PBEsol gives B at the Σ11 (113)[1-10] symmetric tilt grain boundary in fcc Cu (1.18 solute atoms per nm²) (remark: the same calculation in r2SCAN missed its lab check) an energy change on moving the solute from its most stable bulk Cu site to the most stable segregation site (negative if bound) of -1.23 eV.